First-principles data

isolated Fe adatom at a close-packed step edge of Ag(100) / transition-state theory on RPBE with r2SCAN+rVV10's prefactor (remark: the same calculation in r2SCAN+rVV10 missed its lab check on barriers; the adatom is metastable, as it's lower once it enters or rearranges the surface; the prefactor is assumed, and may be tenfold off) / exchange-mediated step-descent rate per path, 25 °C: 5.8e+09 s⁻¹ / exchange-mediated step-descent rate per path, 100 °C: 2.1e+10 s⁻¹ / exchange-mediated step-descent rate per path, 250 °C: 9.5e+10 s⁻¹
Al/Al(111), single adatom at a B-type step with alternating Al and Ge edge atoms / transition-state theory on PBEsol with r2SCAN+rVV10's prefactor (remark: the same calculation in r2SCAN+rVV10 missed its lab check on barriers; the adatom is metastable, as it's lower once it enters or rearranges the surface; the added element's arrangement is assumed; the prefactor is assumed, and may be tenfold off; only a scale, as the barrier is under 3 kT) / exchange-mediated step-descent rate per path, 25 °C: 3.4e+12 s⁻¹ / exchange-mediated step-descent rate per path, 100 °C: 3.5e+12 s⁻¹ / exchange-mediated step-descent rate per path, 250 °C: 3.7e+12 s⁻¹ / exchange-mediated step-descent rate per path, 400 °C: 3.8e+12 s⁻¹
a single Bi adatom at an A step (with a square microfacet) of Pt(111) / transition-state theory on r2SCAN+rVV10 with PBEsol's prefactor (remark: this method missed its lab check on barriers; the slab's magnetism may be an artefact; the prefactor is assumed, and may be tenfold off) / exchange-mediated step-descent rate per path, 25 °C: 80 s⁻¹ / exchange-mediated step-descent rate per path, 100 °C: 9400 s⁻¹ / exchange-mediated step-descent rate per path, 250 °C: 2.2e+06 s⁻¹ / exchange-mediated step-descent rate per path, 400 °C: 4.4e+07 s⁻¹
a single Ni adatom at an A step (with a square microfacet) of Au(111) / transition-state theory on r2SCAN+rVV10 (remark: this method missed its lab check on barriers; the prefactor is assumed, and may be tenfold off; only a scale, as the barrier is under 3 kT) / exchange-mediated step-descent rate per path, 25 °C: 1.4e+11 s⁻¹ / exchange-mediated step-descent rate per path, 100 °C: 2.3e+11 s⁻¹ / exchange-mediated step-descent rate per path, 250 °C: 4.1e+11 s⁻¹ / exchange-mediated step-descent rate per path, 400 °C: 5.7e+11 s⁻¹
single Zr atom adsorbed at the B step edge (triangular microfacet) of Rh(111) / transition-state theory on PBEsol (remark: the same calculation in r2SCAN+rVV10 missed its lab check on barriers; the prefactor is assumed, and may be tenfold off) / exchange-mediated step-descent rate per path, 25 °C: 6.8e+06 s⁻¹ / exchange-mediated step-descent rate per path, 100 °C: 8.7e+07 s⁻¹ / exchange-mediated step-descent rate per path, 250 °C: 1.6e+09 s⁻¹ / exchange-mediated step-descent rate per path, 400 °C: 8e+09 s⁻¹
a single Ta adatom at an A step (with a square microfacet) of Hf(0001) / transition-state theory on r2SCAN+rVV10 with PBEsol's prefactor (remark: this method missed its lab check on barriers; functionals disagree on its spin; the slab's magnetism may be an artefact; the prefactor is assumed, and may be tenfold off) / exchange-mediated step-descent rate per path, 25 °C: 160 s⁻¹ / exchange-mediated step-descent rate per path, 100 °C: 15000 s⁻¹ / exchange-mediated step-descent rate per path, 250 °C: 2.7e+06 s⁻¹ / exchange-mediated step-descent rate per path, 400 °C: 4.9e+07 s⁻¹
single W atom adsorbed at the B step edge (triangular microfacet) of Re(0001) / transition-state theory on r2SCAN+rVV10 (remark: this method missed its lab check on barriers; the prefactor is assumed, and may be tenfold off) / exchange-mediated step-descent rate per path, 25 °C: 0.0025 s⁻¹ / exchange-mediated step-descent rate per path, 100 °C: 2.5 s⁻¹ / exchange-mediated step-descent rate per path, 250 °C: 6500 s⁻¹ / exchange-mediated step-descent rate per path, 400 °C: 520000 s⁻¹
single Ir atom adsorbed at the B step edge (triangular microfacet) of Pd(111) / transition-state theory on RPBE with PBEsol's prefactor (remark: the same calculation in r2SCAN+rVV10 missed its lab check on barriers; the adatom is metastable, as it's lower once it enters or rearranges the surface; the slab's magnetism may be an artefact; the prefactor is assumed, and may be tenfold off; only a scale, as the barrier is under 3 kT) / exchange-mediated step-descent rate per path, 25 °C: 7.2e+11 s⁻¹ / exchange-mediated step-descent rate per path, 100 °C: 9e+11 s⁻¹ / exchange-mediated step-descent rate per path, 250 °C: 1.1e+12 s⁻¹ / exchange-mediated step-descent rate per path, 400 °C: 1.3e+12 s⁻¹
a single Hf adatom at an A step (with a square microfacet) of Cu(111) / transition-state theory on PBEsol with r2SCAN+rVV10's prefactor (remark: the same calculation in r2SCAN+rVV10 missed its lab check on barriers; the adatom is metastable, as it's lower once it enters or rearranges the surface; the prefactor is assumed, and may be tenfold off; only a scale, as the barrier is under 3 kT) / exchange-mediated step-descent rate per path, 25 °C: 6.5e+11 s⁻¹ / exchange-mediated step-descent rate per path, 100 °C: 7.6e+11 s⁻¹ / exchange-mediated step-descent rate per path, 250 °C: 9.1e+11 s⁻¹ / exchange-mediated step-descent rate per path, 400 °C: 1e+12 s⁻¹
single Mo adatom at an A step (with a square microfacet) of fcc Co(111) / transition-state theory on r2SCAN+rVV10 with RPBE's prefactor (remark: this method missed its lab check on barriers; the adatom is metastable, as it's lower once it enters or rearranges the surface; functionals disagree on its spin; the prefactor is assumed, and may be tenfold off) / exchange-mediated step-descent rate per path, 25 °C: 9e+08 s⁻¹ / exchange-mediated step-descent rate per path, 100 °C: 4.7e+09 s⁻¹ / exchange-mediated step-descent rate per path, 250 °C: 3.1e+10 s⁻¹ / exchange-mediated step-descent rate per path, 400 °C: 8.7e+10 s⁻¹
a single Ti adatom at a B step (with a triangular microfacet) of Os(0001) / transition-state theory on r2SCAN+rVV10 (remark: this method missed its lab check on barriers; the prefactor is assumed, and may be tenfold off) / exchange-mediated step-descent rate per path, 25 °C: 4.1e-11 s⁻¹ / exchange-mediated step-descent rate per path, 100 °C: 1.7e-06 s⁻¹ / exchange-mediated step-descent rate per path, 250 °C: 0.30 s⁻¹ / exchange-mediated step-descent rate per path, 400 °C: 240 s⁻¹